Calculated properties

Q: What does PET-OMat-S (machine-learned potential) give for rhombohedral BaPb₃ [R-3m] (+0.8% biaxial strain in the (0001) plane)?
A: The volume is 35.2 Å^3/atom.